| Crystal | Symmetry | System | Functional | Remark | Result |
|---|---|---|---|---|---|
| calcium bismuth oxide CaBi2O4 | C2/m | - | GGA-PBEsol | - | lowest zone-center optical phonon frequency (negative if imaginary) 63.22 cm^-1; mean clamped-ion dielectric constant 5.029; orientationally averaged refractive index in the long-wavelength limit 2.243 |
| BaHBr2 | P2/m | - | GGA-PBEsol | doubtful | electron effective mass 0.52 m0 |
| BaSrScNbO6 | Cm | - | RS-DDH | - | calculated bandgap energy 4.87 eV |
| ZnAl2O4 spinel | Fd-3m | -0.75% uniaxial strain along [110] | rigid-ion Morse (force field) | - | lowest zone-center optical phonon frequency (negative if imaginary) 191.8 cm^-1 |
| B2 CoFe | Pm-3m | - | EAM (force field) | without LO-TO splitting | ω_max(Γ) 289 cm^-1 |
| vanadium chromium carbide VCrC | P3m1 | with the lattice vectors of HfCrC | r²SCAN | - | mean density of states in a window of roughly ±0.2 eV centred on E_F 0.691 states/eV per atom; average Fermi velocity 2.713 10⁵ m/s |
| barium aluminum tantalate | Fm-3m | - | GGA-PBEsol | - | static relative permittivity 23.6 |
| NbRu2RhAl2 | P4mm | - | HSE | - | mean density of states in a window of roughly ±0.2 eV centred on E_F 0.344 states/eV per atom |
| K2MnF2Cl4 | I4/mmm | - | GGA-PBEsol | - | cell volume per atom 22.4 A^3/atom |
| MgCuZn intermetallic | I4mm | - | PET-OMAD-S (machine-learned potential) | - | lowest zone-center optical phonon frequency (negative if imaginary) 156.7 cm^-1 |
| defect chalcopyrite CdAl2Te4 | I-4 | - | r²SCAN | - | lowest zone-center optical phonon frequency (negative if imaginary) 52.98 cm^-1; mean clamped-ion dielectric constant 7.024; orientationally averaged refractive index in the long-wavelength limit 2.650; birefringence Δn (n_e − n_o) -0.005 |
| palladium nickel germanide PdNiGe | P4/nmm | under uniaxial strain of +0.5% in the [001] direction | GGA-PBEsol | - | ρ_ab (phonon-limited, 300 K) 11.88 μΩ·cm; phonon resistivity ρ_ph parallel to c at T = 300 K 12.61 μΩ·cm; electron-phonon interaction constant lambda 0.121; electron mean free path at 300 K 25.40 nm |
| rubidium barium magnesium antimonide Rb2BaMgSb2 | P-4m2 | - | AK13 | doubtful | hole conductivity effective mass (directional harmonic mean) 3.214 m0 |
| ScSnIO6 | P312 | (0001) plane strained biaxially by +2.4%, remaining dimensions unchanged | HSE | - | calculated bandgap energy 2.39 eV |
| MnPd2Cu intermetallic | Fm-3m | - | r²SCAN | - | density ρ 9.795 g/cm^3; average distance from each atom to its closest neighbor 2.632 Å; length of lattice vector a 6.079 Å; average nearest-neighbor distance at the 8-coordinate Mn site 2.632 Å |
| ZrNb3C2N2 | P4/mmm | - | PET-OMat-S (machine-learned potential) | - | stiffness matrix element C44 129.4 GPa; Poisson's ratio (Hill) 0.259; longitudinal acoustic velocity (polycrystalline average) 7.944 km s⁻¹; aggregate shear-wave velocity V_S 4.530 km s⁻¹; Θ_D (elastic) 662.7 K |